| Compound | Symmetry | Case | Functional | Remark | Result |
|---|---|---|---|---|---|
| Sr₃CaCl₈ | Pm-3m | - | PET-OMat-S (machine-learned potential) | - | volume 28 Å³ per atom |
| Ti₄Ir₃RhSb₄ | P-43m | - | DFT (PBEsol) | - | mean electron effective mass 0.63 electron masses |
| CuAl₃ | P-3m1 | - | DFT (r2SCAN) | - | lattice constant a 2.779 Å; lattice constant c 8.757 Å; density 4.097 g/cm³; mean distance to the nearest neighbour 2.642 Å |
| LaPd₂Ga | R-3m | - | MS2 | - | volume 20 Å³ per atom |
| SrHfNb₂O₈ | C2/m | - | HLE17 | doubtful | hole mass (harmonic mean over directions) 3.183 m_e |
| Hf₃TaN | Pm-3m | - | DFT (PBEsol) | - | Poisson's ratio (Hill average) 0.258; longitudinal speed of sound in a polycrystal 4.768 km/s; transverse speed of sound in a polycrystal 2.724 km/s; elastic Debye temperature 349.9 K |
| Ni₂AgCuIn₂ | P3m1 | biaxially strained by -3% in the (11-20) plane, cell otherwise fixed | SevenNet-l3i5 (machine-learned potential) | - | energy relative to the unstrained cell 22.42 meV/atom; mean in-plane stress, positive in tension -8.303 GPa |
| Mg₂HgGe | Fm-3m | - | DFT (r2SCAN) | without LO-TO splitting | highest zone-center phonon frequency 198 cm⁻¹ |